Relaxed structures from a DFT study of Pb on Al's site in Al7BN8 (Cm)

They can include metastable forms and reference structures, such as a clean host or a free molecule. Learned potentials proposed many of the starting structures, and made any amorphous part.

A periodic cell (Al41B6N48Pb, charge -1), relaxed in r2SCAN with forces of up to 0.61 eV/Å left:
96
Lattice="9.7657 0 0.0055 4.8829 -9.1373 0.0027 -0.0177 0 -10.5579" pbc="T T T"
Al 5 -0.001 -10.552
Al 4.867 -3.029 -10.543
N 8.016 -3.022 -10.53
Al 9.89 -3.043 -10.501
N 3.136 -0.006 -10.529
N 5.593 -7.596 -9.895
N 10.355 -7.582 -9.727
Al 12.199 -7.552 -9.694
Al 7.437 -7.544 -9.747
Al 2.475 -4.604 -9.641
N 10.357 -4.605 -9.63
N 5.487 -4.529 -9.643
Al 7.372 -4.526 -9.647
Al 2.496 -1.471 -9.593
N 5.497 -1.533 -9.634
Al 7.377 -1.532 -9.641
N 10.378 -1.486 -9.592
N 8.045 -7.281 -8.068
Al 9.854 -7.545 -7.913
Al 9.768 -4.593 -7.865
Al 4.94 -4.536 -7.862
Pb 4.97 -7.778 -7.803
N 12.435 -7.384 -7.847
N 3.024 -4.716 -7.813
N 7.888 -4.311 -7.803
N 7.898 -1.601 -7.792
Al 9.806 -1.621 -7.813
Al 4.988 -1.501 -7.847
N 3.109 -1.525 -7.746
B 12.113 -6.078 -7.069
N 10.369 -9.102 -6.998
Al 12.218 -9.076 -6.991
Al 7.42 -5.974 -7.013
N 10.534 -6.037 -6.976
N 10.4 -3.153 -6.987
Al 2.467 -3.143 -6.957
N 5.701 -3.008 -7.007
B 7.327 -3.018 -7.011
N 5.597 -5.913 -6.907
N 1.061 -0.584 -6.662
B 2.45 -0.62 -6.637
N 7.87 -3.048 -5.398
N 8.017 -6.105 -5.255
N 12.756 -6.107 -5.349
Al 5.01 -3.05 -5.258
Al 9.766 -3.085 -5.264
N 3.067 -0.116 -5.289
Al 4.929 -0.018 -5.261
N 8.01 -0.011 -5.258
Al 4.879 -6.083 -5.247
Al 9.887 -6.1 -5.242
N 3.126 -3.081 -5.233
Al 0.113 -0.091 -5.16
N 5.513 -7.626 -4.374
Al 7.397 -7.622 -4.394
Al 12.272 -7.648 -4.356
Al 7.376 -4.604 -4.378
Al 7.389 -1.513 -4.362
N 10.395 -7.649 -4.35
Al 2.496 -4.573 -4.347
N 5.5 -4.579 -4.341
N 10.388 -4.567 -4.332
Al 2.475 -1.634 -4.278
N 5.521 -1.52 -4.343
N 10.357 -1.636 -4.246
Al 4.985 -7.629 -2.581
Al 9.84 -7.608 -2.583
N 7.93 -4.665 -2.55
Al 9.845 -4.574 -2.571
Al 4.953 -4.532 -2.585
Al 4.973 -1.537 -2.572
N 12.824 -7.749 -2.513
N 7.929 -7.51 -2.545
N 3.045 -4.435 -2.503
N 3.056 -1.68 -2.473
Al 9.824 -1.549 -2.515
N 7.92 -1.398 -2.507
N 5.713 -6.058 -1.796
B 7.35 -6.035 -1.751
B 12.234 -9.136 -1.715
N 10.441 -6.092 -1.739
Al 12.277 -6.091 -1.712
N 10.6 -3.063 -1.685
B 2.467 -3.049 -1.681
N 5.55 -3.041 -1.696
Al 7.388 -3.042 -1.696
N 0.673 -0.024 -1.741
Al 2.51 -0.01 -1.696
N 5.719 -0.001 -1.746
N 7.882 -6.011 -0.242
N 12.769 -9.126 -0.117
N 2.987 -3.037 -0.082
Al 4.907 -9.134 -0.021
Al 9.758 -6.076 -0.032
N 12.914 -6.071 0.007
Al 5.023 -6.046 -0.04

A periodic cell (Al41B6N48Pb, atomic moments summing to 0.7 μB), relaxed in r2SCAN with forces of up to 0.13 eV/Å left:
96
Lattice="9.7657 0 0.0055 4.8829 -9.1373 0.0027 -0.0177 0 -10.5579" pbc="T T T"
N 12.903 -6.085 -10.539
Al 4.869 -3.037 -10.542
N 8.016 -3.024 -10.529
Al 9.89 -3.047 -10.511
N 3.139 -0.01 -10.532
Al 5.005 -0.004 -10.546
N 5.596 -7.618 -9.885
Al 7.456 -7.554 -9.75
N 10.362 -7.584 -9.699
Al 12.204 -7.57 -9.692
Al 2.482 -4.609 -9.641
N 10.365 -4.604 -9.628
N 5.496 -4.541 -9.636
Al 7.382 -4.527 -9.649
Al 2.49 -1.476 -9.609
N 5.486 -1.541 -9.624
Al 7.368 -1.539 -9.64
N 10.374 -1.488 -9.6
N 8.007 -7.315 -8.043
Al 9.817 -7.555 -7.904
Al 9.798 -4.582 -7.86
Al 4.95 -4.521 -7.861
Pb 4.993 -7.731 -7.819
N 12.514 -7.426 -7.814
N 3.039 -4.722 -7.807
N 7.906 -4.315 -7.798
N 7.899 -1.601 -7.792
Al 9.796 -1.636 -7.835
Al 4.967 -1.499 -7.842
N 3.065 -1.491 -7.729
N 10.358 -9.101 -6.998
Al 12.197 -9.112 -6.974
N 10.559 -6.057 -6.987
B 12.146 -6.083 -7.018
Al 7.438 -5.966 -7.002
Al 2.481 -3.15 -6.952
N 10.416 -3.124 -6.976
N 5.7 -3.004 -7.003
B 7.333 -3.021 -7.006
N 5.606 -5.906 -6.891
N 0.973 -0.418 -6.767
B 2.41 -0.542 -6.69
N 12.751 -6.109 -5.371
N 7.866 -3.046 -5.394
N 8.025 -6.104 -5.252
Al 9.761 -3.086 -5.258
N 3.018 -0.114 -5.336
Al 4.901 -0.02 -5.265
N 8.006 -0.012 -5.26
Al 4.876 -6.074 -5.227
Al 9.893 -6.105 -5.242
N 3.131 -3.083 -5.232
Al 5.013 -3.049 -5.25
Al 0.101 -0.078 -5.156
N 10.383 -7.657 -4.354
Al 12.262 -7.654 -4.355
N 5.505 -7.618 -4.376
Al 7.387 -7.612 -4.389
Al 7.38 -4.605 -4.369
Al 7.38 -1.51 -4.356
Al 2.496 -4.572 -4.342
N 5.503 -4.577 -4.335
N 10.39 -4.567 -4.336
Al 2.488 -1.638 -4.277
N 10.373 -1.621 -4.281
N 5.508 -1.512 -4.343
Al 4.981 -7.63 -2.582
Al 9.843 -7.611 -2.58
Al 9.848 -4.582 -2.571
Al 4.958 -4.536 -2.577
Al 4.974 -1.539 -2.566
N 12.824 -7.749 -2.518
N 7.931 -7.512 -2.546
N 7.934 -4.672 -2.545
N 3.048 -4.442 -2.5
N 3.058 -1.678 -2.477
Al 9.831 -1.549 -2.536
N 7.923 -1.399 -2.511
N 5.717 -6.067 -1.789
N 10.445 -6.097 -1.733
Al 12.28 -6.098 -1.707
B 7.357 -6.043 -1.748
B 2.467 -3.053 -1.686
N 10.601 -3.062 -1.697
N 5.554 -3.043 -1.693
Al 7.392 -3.046 -1.696
N 0.674 -0.025 -1.746
Al 2.513 -0.011 -1.701
N 5.721 -0.004 -1.74
B 7.348 -0.004 -1.724
N 7.888 -6.022 -0.233
N 12.763 -9.134 -0.115
N 2.988 -3.044 -0.083
Al 9.769 -6.078 -0.027
Al 5.027 -6.049 -0.043
Al 0.013 -0.018 -0.04

A periodic cell (Al41B6N48Pb, charge +1), relaxed in r2SCAN with forces of up to 0.19 eV/Å left:
96
Lattice="9.7657 0 0.0055 4.8829 -9.1373 0.0027 -0.0177 0 -10.5579" pbc="T T T"
Pb 5.003 -0.001 -10.553
Al 4.995 -6.097 -10.546
N 12.897 -6.072 -10.544
N 8.014 -3.072 -10.547
Al 9.878 -3.044 -10.544
N 2.887 -0.003 -10.522
N 5.427 -7.64 -9.625
Al 7.29 -7.609 -9.61
Al 12.326 -7.546 -9.613
Al 2.485 -4.598 -9.64
N 5.495 -4.58 -9.631
N 10.377 -4.561 -9.628
Al 7.368 -4.546 -9.638
Al 7.443 -1.597 -9.617
Al 2.409 -1.535 -9.613
N 10.312 -1.502 -9.623
N 10.441 -7.404 -9.532
N 5.557 -1.735 -9.535
Al 4.953 -4.597 -7.855
Al 9.836 -4.544 -7.852
N 7.915 -7.738 -7.804
Al 4.944 -7.606 -7.832
Al 9.826 -7.589 -7.791
N 12.807 -7.487 -7.771
N 3.037 -4.699 -7.801
N 7.921 -4.445 -7.799
N 7.924 -1.657 -7.775
Al 4.944 -1.552 -7.794
Al 9.827 -1.536 -7.829
N 3.033 -1.405 -7.806
N 5.545 -6.097 -6.986
Al 7.38 -6.085 -6.975
N 10.593 -6.064 -6.995
B 12.221 -6.082 -6.979
Al 2.497 -3.059 -6.977
N 5.71 -3.076 -6.998
B 7.339 -3.062 -6.983
N 10.428 -3.044 -6.983
N 0.825 -0.001 -7.015
B 2.446 -0.003 -6.996
N 5.536 -0.002 -7.014
Al 7.38 -0.003 -6.98
N 12.751 -6.085 -5.392
N 7.869 -3.059 -5.395
N 2.983 -0.003 -5.41
Al 4.882 -6.093 -5.274
N 8.023 -6.093 -5.254
Al 9.896 -6.07 -5.255
N 3.14 -3.05 -5.256
Al 5.013 -3.072 -5.258
Al 9.765 -3.049 -5.271
Al 0.129 -0.002 -5.258
Al 4.881 -0.003 -5.29
N 8.019 -0.003 -5.258
N 5.503 -7.592 -4.364
Al 7.378 -7.586 -4.381
N 10.386 -7.63 -4.396
Al 12.267 -7.643 -4.381
Al 7.381 -4.608 -4.361
Al 2.499 -4.536 -4.363
Al 2.495 -1.557 -4.384
N 5.504 -1.512 -4.399
Al 7.385 -1.501 -4.383
N 10.386 -1.549 -4.361
N 5.502 -4.603 -4.347
N 10.385 -4.538 -4.344
Al 4.96 -7.618 -2.595
Al 9.83 -7.563 -2.647
Al 4.962 -4.565 -2.578
Al 9.844 -4.577 -2.576
Al 4.947 -1.579 -2.649
Al 9.844 -1.523 -2.592
N 12.821 -7.735 -2.534
N 7.926 -7.502 -2.523
N 7.927 -4.704 -2.514
N 3.045 -4.44 -2.517
N 3.043 -1.641 -2.526
N 7.94 -1.409 -2.537
N 5.774 -0.001 -1.954
B 7.4 -0.003 -1.788
N 5.716 -6.096 -1.736
B 7.339 -6.092 -1.722
N 10.426 -6.101 -1.71
Al 12.271 -6.093 -1.705
B 2.456 -3.053 -1.724
Al 7.388 -3.05 -1.708
N 5.543 -3.04 -1.713
N 10.599 -3.044 -1.734
N 0.622 -0.001 -1.731
Al 2.444 -0.003 -1.749
N 7.868 -6.108 -0.113
N 2.985 -3.037 -0.115
N 7.833 -0.003 -0.131
Al 9.758 -6.021 0
Al 4.876 -3.121 -0.002
Al 9.752 -0.002 -0.002

A periodic cell (Al41B6N48Pb, charge -1), relaxed in r2SCAN with forces of up to 0.56 eV/Å left:
96
Lattice="9.7657 0 0.0055 4.8829 -9.1373 0.0027 -0.0177 0 -10.5579" pbc="T T T"
Al 4.878 -3.076 -10.552
Al 4.988 -6.11 -10.538
Al 9.761 -6.066 -10.549
N 12.889 -6.1 -10.543
N 8.008 -3.043 -10.546
Al 9.872 -3.032 -10.535
Al 9.74 -0.002 -10.455
N 2.795 -0.003 -10.448
N 7.921 -0.003 -10.188
Al 2.483 -4.602 -9.665
N 5.493 -4.583 -9.656
N 10.376 -4.559 -9.654
Al 7.366 -4.541 -9.663
N 5.457 -7.589 -9.584
Al 7.312 -7.621 -9.593
N 10.34 -1.552 -9.581
Al 2.43 -1.522 -9.595
Al 12.289 -7.542 -9.517
N 10.429 -7.383 -9.483
N 5.546 -1.758 -9.488
Al 7.406 -1.601 -9.519
Al 4.955 -4.589 -7.879
Al 9.838 -4.551 -7.877
N 7.907 -7.737 -7.762
Al 4.933 -7.587 -7.825
Al 9.822 -7.59 -7.798
N 3.039 -4.677 -7.819
N 7.923 -4.466 -7.817
Al 4.941 -1.551 -7.802
Al 9.815 -1.553 -7.822
N 3.027 -1.406 -7.765
N 12.801 -7.419 -7.69
N 7.918 -1.725 -7.693
N 5.54 -6.079 -6.976
Al 7.372 -6.083 -6.974
B 12.226 -6.076 -6.969
N 10.588 -6.038 -6.992
Al 2.489 -3.059 -6.977
N 5.706 -3.101 -6.994
B 7.344 -3.068 -6.971
N 10.423 -3.06 -6.974
N 0.809 -0.001 -7.015
B 2.446 -0.003 -6.996
N 5.543 -0.002 -7.02
Al 7.382 -0.003 -7.014
N 12.757 -6.053 -5.388
N 7.874 -3.09 -5.391
N 2.987 -0.003 -5.404
Al 4.884 -6.098 -5.266
Al 9.866 -6.026 -5.285
N 3.117 -3.067 -5.251
Al 4.982 -3.116 -5.288
Al 9.767 -3.043 -5.264
Al 0.124 -0.001 -5.264
Al 4.883 -0.002 -5.308
N 8.01 -0.003 -5.28
N 8 -6.075 -5.248
N 10.348 -7.574 -4.477
Al 12.227 -7.618 -4.457
N 5.467 -1.567 -4.48
Al 7.346 -1.526 -4.46
N 5.524 -7.599 -4.374
Al 7.392 -7.59 -4.383
Al 2.509 -1.552 -4.386
N 10.407 -1.541 -4.372
N 5.495 -4.612 -4.333
Al 7.372 -4.605 -4.342
Al 2.489 -4.539 -4.345
N 10.378 -4.528 -4.331
N 12.883 -7.709 -2.654
Al 9.834 -7.58 -2.687
Al 4.952 -1.563 -2.69
N 8.002 -1.436 -2.655
Al 5.002 -7.624 -2.597
Al 4.964 -4.56 -2.564
Al 9.847 -4.582 -2.562
Al 9.887 -1.517 -2.595
N 7.92 -7.508 -2.526
N 7.931 -4.691 -2.505
N 3.048 -4.454 -2.508
N 3.037 -1.636 -2.53
N 5.961 -0.002 -2.467
B 7.355 -0.005 -2.441
N 5.722 -6.093 -1.733
B 7.35 -6.091 -1.697
N 10.437 -6.122 -1.73
Al 12.282 -6.136 -1.709
B 2.468 -3.054 -1.7
N 5.554 -3.02 -1.731
Al 7.399 -3.009 -1.712
N 10.604 -3.047 -1.73
N 0.599 -0.002 -1.694
Al 2.449 -0.003 -1.661
Pb 5.096 -0.002 -0.157
N 7.883 -6.099 -0.124
N 3 -3.045 -0.127

A periodic cell (Al41B6N48Pb, atomic moments summing to 0.7 μB), relaxed in r2SCAN with forces of up to 0.51 eV/Å left:
96
Lattice="9.7657 0 0.0055 4.8829 -9.1373 0.0027 -0.0177 0 -10.5579" pbc="T T T"
Al 4.999 -6.114 -10.541
N 12.898 -6.097 -10.545
N 8.017 -3.045 -10.548
Al 9.883 -3.027 -10.539
N 2.896 -0.003 -10.498
Al 9.716 -0.003 -10.468
N 7.893 -0.004 -10.215
Al 2.487 -4.6 -9.662
N 5.498 -4.588 -9.653
N 10.38 -4.553 -9.65
Al 7.37 -4.543 -9.659
N 5.471 -7.611 -9.598
Al 7.326 -7.622 -9.613
Al 2.446 -1.522 -9.615
N 10.357 -1.53 -9.596
Al 12.313 -7.53 -9.514
N 10.44 -7.367 -9.499
N 5.556 -1.772 -9.504
Al 7.428 -1.613 -9.517
Al 4.961 -4.591 -7.874
Al 9.845 -4.549 -7.871
N 7.915 -7.74 -7.782
Al 4.951 -7.591 -7.828
Al 9.825 -7.587 -7.798
N 3.046 -4.681 -7.819
N 7.93 -4.462 -7.817
Al 4.944 -1.553 -7.802
Al 9.835 -1.55 -7.826
N 3.035 -1.403 -7.784
N 12.815 -7.422 -7.695
N 7.932 -1.722 -7.699
N 5.55 -6.082 -6.98
Al 7.381 -6.083 -6.981
B 12.235 -6.076 -6.971
N 10.594 -6.048 -6.994
Al 2.499 -3.059 -6.983
N 5.712 -3.092 -6.997
B 7.352 -3.068 -6.973
N 10.433 -3.058 -6.977
N 0.818 -0.001 -7.015
B 2.451 -0.003 -7.001
N 5.546 -0.001 -7.028
Al 7.389 -0.003 -7.018
N 12.76 -6.05 -5.39
N 7.878 -3.094 -5.392
N 2.984 -0.003 -5.411
Al 4.888 -6.091 -5.273
N 8.008 -6.086 -5.251
Al 9.875 -6.042 -5.28
N 3.126 -3.056 -5.254
Al 4.993 -3.1 -5.283
Al 9.771 -3.051 -5.269
Al 0.12 -0.002 -5.268
Al 4.881 -0.002 -5.313
N 8.007 -0.002 -5.281
N 10.367 -7.598 -4.453
Al 12.243 -7.612 -4.468
N 5.485 -1.543 -4.456
Al 7.361 -1.532 -4.471
N 5.505 -7.598 -4.37
Al 7.376 -7.591 -4.389
Al 2.491 -4.532 -4.352
Al 2.492 -1.552 -4.392
N 10.388 -1.542 -4.367
N 5.496 -4.606 -4.337
Al 7.373 -4.612 -4.349
N 10.379 -4.536 -4.335
Al 9.81 -7.558 -2.691
Al 4.927 -1.585 -2.694
N 12.83 -7.745 -2.631
Al 4.976 -7.633 -2.596
Al 4.957 -4.567 -2.57
Al 9.839 -4.575 -2.568
Al 9.861 -1.508 -2.593
N 7.949 -1.4 -2.634
N 7.912 -7.507 -2.534
N 7.921 -4.689 -2.508
N 3.039 -4.456 -2.512
N 3.029 -1.637 -2.537
N 5.853 -0.002 -2.255
B 7.305 -0.005 -2.346
N 5.711 -6.099 -1.74
B 7.34 -6.088 -1.709
N 10.426 -6.116 -1.729
Al 12.268 -6.127 -1.703
B 2.457 -3.057 -1.712
N 5.543 -3.026 -1.732
Al 7.385 -3.017 -1.706
N 10.593 -3.041 -1.738
N 0.597 -0.002 -1.689
Al 2.443 -0.003 -1.697
N 7.878 -6.099 -0.132
N 2.995 -3.046 -0.135
Pb 5.162 -0.003 -0.074
Al 9.77 -6.04 0
Al 4.887 -3.101 -0.003

A periodic cell (Al41B6N48Pb, charge -3), relaxed in r2SCAN with forces of up to 0.31 eV/Å left:
96
Lattice="9.7657 0 0.0055 4.8829 -9.1373 0.0027 -0.0177 0 -10.5579" pbc="T T T"
N 8.04 -3.022 -10.55
Al 4.802 -3.046 -10.523
Al 5.084 -0.007 -10.544
N 4.776 -7.628 -9.672
N 10.427 -7.574 -9.653
Al 12.429 -7.535 -9.677
N 5.516 -4.571 -9.657
Al 7.404 -4.532 -9.683
Al 7.354 -1.584 -9.652
N 10.405 -1.474 -9.654
N 10.386 -4.551 -9.624
Al 2.527 -4.399 -9.567
Al 2.587 -1.682 -9.57
N 5.516 -1.56 -9.64
Pb 7.295 -7.671 -9.484
Al 4.908 -4.574 -7.886
Al 9.868 -4.539 -7.857
Al 4.961 -1.549 -7.87
Al 9.811 -1.516 -7.886
Al 4.732 -7.565 -7.836
Al 10.114 -7.627 -7.799
N 7.941 -4.476 -7.807
N 7.899 -1.732 -7.831
N 12.617 -7.475 -7.732
N 3.032 -4.865 -7.706
N 3.105 -1.123 -7.622
N 8.284 -7.7 -7.335
Al 2.584 -3.005 -7.214
N 5.221 -9.093 -7.033
N 5.556 -6.111 -7.017
B 12.205 -6.104 -6.963
N 10.598 -6.033 -6.959
N 5.728 -3.083 -7.016
B 7.343 -3.063 -7.038
N 10.464 -3.008 -7.035
N 5.669 -0.088 -6.958
Al 7.417 -6.092 -6.923
Al 7.524 -0.06 -6.95
B 7.918 -9.022 -6.795
N 3.136 -3.039 -5.366
N 7.892 -3.035 -5.424
Al 4.949 -9.12 -5.261
N 7.963 -9.121 -5.263
Al 4.901 -6.103 -5.285
Al 9.866 -6.08 -5.255
N 12.778 -6.122 -5.344
Al 4.996 -3.054 -5.29
Al 9.8 -3.022 -5.329
N 7.998 -6.049 -5.173
Al 5.004 -0.007 -5.244
N 7.964 -0.004 -5.154
Al 2.505 -4.529 -4.463
N 5.5 -4.585 -4.373
Al 7.37 -4.546 -4.379
N 10.39 -4.521 -4.395
Al 2.503 -1.574 -4.437
Al 7.382 -1.522 -4.352
N 10.39 -1.526 -4.386
N 5.516 -7.597 -4.341
Al 7.394 -7.564 -4.316
N 10.39 -7.611 -4.342
Al 12.265 -7.626 -4.318
N 5.517 -1.544 -4.343
Al 4.971 -7.613 -2.561
Al 9.832 -7.594 -2.574
N 7.921 -4.626 -2.585
Al 9.828 -4.555 -2.625
Al 4.956 -4.54 -2.596
N 3.049 -4.438 -2.643
N 3.029 -1.653 -2.63
Al 4.932 -1.547 -2.581
Al 9.849 -1.507 -2.61
N 12.822 -7.718 -2.489
N 7.926 -7.49 -2.492
N 7.934 -1.407 -2.531
N 10.439 -6.066 -1.781
B 2.473 -3.05 -1.826
N 10.572 -3.039 -1.796
N 5.705 0 -1.785
N 5.709 -6.071 -1.729
B 7.388 -6.029 -1.718
Al 12.263 -6.025 -1.741
N 5.545 -3.04 -1.701
Al 7.389 -3.034 -1.697
Al 2.521 -0.056 -1.708
N 0.669 -0.003 -1.712
B 7.323 -0.026 -1.725
N 2.964 -3.064 -0.375
N 8.013 -5.882 -0.311
N 7.776 -0.071 -0.19
N 3.263 -0.229 -0.057
Al 4.88 -6.037 -0.012
Al 9.868 -6.048 -0.021
N 12.79 -5.924 -0.015
Al 9.948 -3.03 0
Al 9.664 -0.051 -0.026

A periodic cell (Al104B15N120Pb, charge +1), relaxed in r2SCAN:
240
Lattice="9.7746 -9.1373 5.2844 -9.7746 -9.1373 -5.2844 4.8652 -9.1373 -10.5552" pbc="T T T"
Al 0.052 -22.856 -13.137
Al 0.07 -19.794 -13.129
N -1.855 -19.666 -13.077
Al 0.145 -16.761 -13.085
Al -4.905 -16.738 -13.084
Al 0.068 -13.688 -13.131
N -1.78 -16.89 -12.847
N 0.809 -21.327 -12.287
N 0.668 -18.295 -12.252
N -4.237 -15.233 -12.275
N 0.821 -15.212 -12.274
B -2.436 -18.299 -12.201
Al -2.401 -15.186 -12.191
N 2.967 -21.321 -10.671
N 2.97 -15.226 -10.671
N -1.919 -12.184 -10.68
Al 4.864 -21.313 -10.554
N -1.914 -18.292 -10.642
Al -0.02 -12.182 -10.553
N 3.072 -24.351 -10.54
Al 0.113 -21.319 -10.531
Al -0.008 -18.283 -10.538
N 3.13 -18.275 -10.523
Al -4.905 -15.225 -10.547
N -1.754 -15.215 -10.49
Al 0.123 -15.221 -10.513
Al 4.869 -15.229 -10.55
N 3.125 -12.177 -10.529
N 5.255 -25.905 -9.629
Al 2.457 -22.865 -9.639
N 5.489 -22.824 -9.635
N 0.606 -19.778 -9.627
Al 2.486 -19.765 -9.637
N 5.488 -19.824 -9.632
N 0.604 -16.778 -9.632
Al 2.488 -16.784 -9.639
N -4.279 -16.724 -9.636
Al -2.398 -16.718 -9.622
N 5.486 -16.725 -9.632
N -4.281 -13.729 -9.636
Al -2.401 -13.724 -9.618
N 0.608 -13.672 -9.628
Al 2.488 -13.669 -9.639
N 5.486 -13.73 -9.632
N 0.589 -10.685 -9.633
Al 2.462 -10.699 -9.639
N 5.495 -10.624 -9.638
Al 4.939 -22.855 -7.854
Al 0.067 -19.809 -7.85
Al 4.947 -19.785 -7.854
Al 9.829 -19.807 -7.851
Al 4.949 -16.763 -7.855
Al 0.069 -16.739 -7.851
Al 9.821 -16.74 -7.856
Al -4.819 -13.696 -7.857
Al 0.069 -13.714 -7.851
Al 4.95 -13.692 -7.854
Al -4.812 -10.68 -7.873
Al 0.058 -10.65 -7.855
Al 4.948 -10.665 -7.855
N 3.025 -22.974 -7.801
N 7.921 -22.729 -7.8
N 7.911 -19.925 -7.795
N 3.032 -19.674 -7.796
N 3.032 -16.876 -7.797
N -1.849 -16.626 -7.788
N 7.908 -16.627 -7.797
N -1.848 -13.826 -7.787
N 7.912 -13.83 -7.797
N 3.034 -13.576 -7.796
N -6.73 -10.808 -7.833
N 3.031 -10.776 -7.802
N -1.854 -10.535 -7.802
N 2.986 -7.487 -7.782
N 0.654 -21.32 -6.99
Al 2.492 -21.323 -6.984
N 5.7 -21.325 -7.015
B 7.326 -21.308 -6.987
N 10.419 -21.315 -6.983
N 0.818 -18.274 -7.012
B 2.448 -18.273 -6.997
N 5.536 -18.275 -6.993
Al 7.375 -18.273 -6.978
N 10.572 -18.273 -7.013
N -4.065 -15.228 -7.015
B -2.434 -15.228 -6.99
N 0.656 -15.227 -6.991
Al 2.496 -15.228 -6.983
N 5.698 -15.227 -7.015
B 7.326 -15.23 -6.994
N 10.404 -15.231 -6.991
B -7.317 -12.201 -7.013
N -4.229 -12.182 -6.996
Al -2.388 -12.18 -6.977
N 0.819 -12.179 -7.014
B 2.448 -12.18 -6.997
N 5.538 -12.175 -6.996
Al 7.378 -12.187 -6.974
N -4.052 -9.139 -7.041
B -2.429 -9.138 -7.018
N 0.637 -9.14 -6.987
Al 2.472 -9.145 -6.972
N 5.706 -9.126 -7.006
N 2.977 -18.275 -5.399
N 12.702 -18.283 -5.396
N -1.906 -15.229 -5.395
N 7.854 -15.229 -5.397
N -6.783 -12.217 -5.41
N 2.976 -12.174 -5.405
N -6.547 -9.308 -5.362
N -1.926 -9.137 -5.395
N 2.97 -6.092 -5.397
N 3.133 -21.329 -5.263
Al 5.008 -21.322 -5.256
Al 0.127 -18.272 -5.255
Al 4.877 -18.274 -5.279
N 8.012 -18.274 -5.254
Al 9.888 -18.273 -5.252
Al 14.575 -18.314 -5.295
Al -0.008 -15.229 -5.276
N 3.135 -15.226 -5.258
Al 5.012 -15.227 -5.259
Al 9.752 -15.229 -5.273
Al -4.881 -12.195 -5.279
N -1.744 -12.187 -5.255
Al 0.13 -12.182 -5.258
Al 4.876 -12.178 -5.28
N 8.013 -12.181 -5.251
Al -4.666 -9.172 -5.279
Al -0.019 -9.137 -5.272
N 3.129 -9.133 -5.255
Al 0.117 -6.09 -5.251
Al 5.005 -9.137 -5.242
N 0.613 -19.821 -4.358
Al 2.493 -19.838 -4.385
N 5.496 -19.773 -4.363
Al 7.376 -19.763 -4.365
Al -2.391 -16.783 -4.364
N 5.495 -16.776 -4.362
Al 7.376 -16.783 -4.366
N 0.615 -16.725 -4.354
Al 2.496 -16.717 -4.375
N 10.367 -16.726 -4.351
Al 12.242 -16.717 -4.359
N -4.268 -13.686 -4.357
Al -2.389 -13.676 -4.366
N 0.614 -13.731 -4.359
Al 2.492 -13.729 -4.388
N 5.497 -13.675 -4.365
Al 7.377 -13.675 -4.366
Al -7.269 -10.702 -4.37
Al -2.37 -10.707 -4.353
N 5.492 -10.686 -4.352
N 0.608 -10.633 -4.356
Al 2.491 -10.623 -4.366
N -4.303 -7.586 -4.355
Al -2.386 -7.579 -4.362
N 0.601 -7.639 -4.355
Al 2.484 -7.646 -4.363
N 0.605 -4.542 -4.354
Al 2.487 -4.537 -4.366
N 10.36 -13.73 -4.348
N -4.247 -10.706 -4.348
Al 7.372 -10.707 -4.339
Pb -7.249 -7.624 -4.339
Al 0.072 -16.76 -2.58
Al 9.84 -16.763 -2.572
Al 4.965 -16.738 -2.587
N 3.042 -13.814 -2.551
Al 0.072 -13.687 -2.586
Al 4.967 -13.708 -2.591
Al 9.833 -13.689 -2.57
Al 0.084 -10.672 -2.574
Al 4.955 -10.644 -2.574
Al 0.072 -7.603 -2.575
Al 4.956 -7.623 -2.572
Al 0.077 -4.58 -2.574
N -1.845 -16.876 -2.516
N 7.926 -16.879 -2.52
N 3.042 -16.622 -2.519
N -1.843 -13.581 -2.521
N 7.922 -13.575 -2.518
N -1.831 -10.792 -2.514
N 7.923 -10.787 -2.505
N 3.039 -10.527 -2.524
N 3.038 -7.739 -2.522
N -1.854 -7.49 -2.517
N -1.838 -4.69 -2.513
N 3.037 -4.45 -2.523
Al 2.503 -18.308 -1.769
B 2.462 -15.181 -1.776
N 0.666 -18.272 -1.707
Al -2.402 -15.226 -1.717
N 0.828 -15.223 -1.731
N 5.564 -15.224 -1.737
Al 7.402 -15.226 -1.711
N 10.575 -15.223 -1.724
B 12.2 -15.226 -1.703
B -2.425 -12.188 -1.714
N 0.668 -12.186 -1.711
Al 2.507 -12.169 -1.709
N 5.708 -12.18 -1.733
B 7.341 -12.179 -1.711
Al -2.359 -9.151 -1.692
N 0.824 -9.135 -1.734
B 2.456 -9.131 -1.72
N 5.546 -9.135 -1.711
Al 7.386 -9.137 -1.69
B -2.416 -6.077 -1.705
N 0.66 -6.093 -1.712
Al 2.501 -6.096 -1.701
Al -2.38 -3.04 -1.699
N 0.827 -3.045 -1.735
N 3.059 -15.05 -0.241
N 7.869 -12.178 -0.113
N 2.985 -9.128 -0.122
Al 0.054 -15.184 -0.005
Al 4.96 -15.187 -0.018
N 8.01 -15.225 0.029
Al 5.029 -12.167 0.025
Al 9.767 -12.18 0.008
N 3.151 -12.147 0.017
Al 0.14 -9.136 0.027
Al 4.885 -9.132 0.005
N 8.026 -9.134 0.033
N 3.143 -6.099 0.022
Al 5.019 -6.094 0.026
Al 0.135 -3.05 0.022
N 5.521 -13.712 0.933
Al 7.401 -13.724 0.926
Al 2.499 -13.603 0.917
Al 2.502 -10.669 0.913
N 5.506 -10.626 0.928
Al 7.386 -10.623 0.921
Al 2.5 -7.582 0.914
N 5.504 -7.639 0.926
Al 2.501 -4.619 0.915
Al 9.849 -10.652 2.701
N 7.932 -10.532 2.765
B 7.33 -9.139 3.56
